Q: What does PBE+D3(BJ) give for a 2D slab of HfZrS$_2$Se$_2$ in C2/m, #12 (1L nanosheet)?
A: The IP is 5.73 eV.

Task: estimate the PBE+D3(BJ) result for a 2D slab of Pt$_3$Se$_5$S in R3, #146 (N = 3 layers) (remark: doubtful).
Answer: IP 4.91 eV

Q: What does HSE06+D3(BJ) give for a (100)-oriented surface of Cd$_4$ZnS$_3$Se$_2$ in Imm2, #44 (t$_{film}$ = 6.2 Å)?
A: The IP is 6.43 eV.

Task: estimate the DFT (PBEsol) result for a (10$\bar{1}$0)-oriented surface of BaCa$_2$F$_6$ in P$\bar{3}$m1, #164 (t$_{film}$ = 7.0 Å).
Answer: IP 7.29 eV

Task: estimate the r2SCAN meta-GGA result for a 2D slab of MoSeTe in P$\bar{3}$m1, #164 (N = 2 layers).
Answer: IP 5.64 eV

Q: What does HSE06 hybrid DFT give for a 2D slab of BiSbSTe$_2$?
A: The IP is 5.39 eV.

Q: What does HSE06@PBE give for a neutral Hf vacancy in a sheet of Hf2ZrS4Te2 (36-atom cell)?
A: The IP is 6.18 eV.

Task: estimate the optB86b-vdW result for a 2D slab of Sc$_2$SeTe$_2$ in R$\bar{3}$m, #166 (1L nanosheet).
Answer: IP 5.34 eV

Q: What does DFT-LDA give for a (11$\bar{2}$0)-oriented surface of Sr$_2$H$_3$I in P$\bar{3}$m1, #164 (t$_{film}$ = 8.5 Å)?
A: The IP is 4.05 eV.

Task: estimate the r2SCAN+rVV10 result for a 2D slab of Pt$_4$O$_4$SeS$_3$ in P3m1, #156 (1L nanosheet) (remark: doubtful).
Answer: IP 5.64 eV

Q: What does DFT (PBEsol) give for a (110)-oriented surface of ScB$_2$N$_3$ in C2/m, #12 (t$_{film}$ = 7.6 Å)?
A: The IP is 5.00 eV.

Q: What does DFT (PBEsol) give for a (100)-oriented surface of LaSbTe in P4/nmm, #129 (t$_{film}$ = 4.4 Å)?
A: The IP is 4.92 eV.

Q: What does DFT-LDA give for a (110)-oriented surface of zinc-blende gallium arsenide (t$_{film}$ = 4.1 Å)?
A: The IP is 5.44 eV.
Measurements on it find an ionisation energy of 5.4 eV (single crystal, (110) face, cleaved surface, photoelectric yield spectra).

Q: What does DFT (PBEsol) give for a sheet of AuTlI4 in P21/c (1 layer)?
A: The IP is 5.95 eV.

Q: What does HSE06 hybrid DFT give for a (11$\bar{2}$0)-oriented surface of ScGaN$_2$ in P3m1, #156 (t$_{film}$ = 10.1 Å)?
A: The IP is 5.01 eV.

Q: What does r2SCAN meta-GGA give for a (100)-oriented surface of SnGeSi in Ima2, #46 (4.1 Å film with H-terminated surfaces)?
A: The IP is 5.07 eV.